Calculated properties

compound; space group; system; theory; formation energy of a 5 nm particle, from slabs that a learned potential relaxed and DFT didn't [eV per atom]
CdZn3Se4; P-43m; -; r2SCAN+rVV10, with faces that a learned potential relaxed and DFT didn't; -0.684
Fe4BSb2; I4/mcm; -; r2SCAN, with faces that a learned potential relaxed and DFT didn't; 0.150
Zr2RuSb2; Pn-3m; -; r2SCAN, with faces that a learned potential relaxed and DFT didn't; -0.250
Zr7Se12S2; P-3; -; r2SCAN+rVV10, with faces that a learned potential relaxed and DFT didn't; -1.449
elpasolite K2NaCrF6; -; -; r2SCAN+U, with faces that a learned potential relaxed and DFT didn't; -3.089
CsIn2Te4; C2/m; -; r2SCAN+rVV10, with faces that a learned potential relaxed and DFT didn't; -0.489
SrCuN; P4/mmm; -; r2SCAN+rVV10, with faces that a learned potential relaxed and DFT didn't; -0.358
Zr2InCBi; P-3m1; -; r2SCAN+rVV10, with faces that a learned potential relaxed and DFT didn't; -0.528
CaTi4Sn3O12; Pmmn; -; r2SCAN, with faces that a learned potential relaxed and DFT didn't; -2.600
Ag12Te; P4/nmm; -; r2SCAN+rVV10, with faces that a learned potential relaxed and DFT didn't; 0.150
TiCd2; P-3m1; face: (0 0 1); PBEsol, with faces that a learned potential relaxed and DFT didn't; 0.217
Ta20Si13; C2/c; -; r2SCAN, with faces that a learned potential relaxed and DFT didn't; -0.300
RbZr8Cl8; R-3m; -; r2SCAN+rVV10, with faces that a learned potential relaxed and DFT didn't; -1.407
Bi3Al5O12; Ia-3d; -; r2SCAN, with faces that a learned potential relaxed and DFT didn't; -2.395
Ba3Mo2O7; I4/mmm; -; r2SCAN, with faces that a learned potential relaxed and DFT didn't; -2.549
CsNaO; P2_13; -; PBEsol, with faces that a learned potential relaxed and DFT didn't; -1.056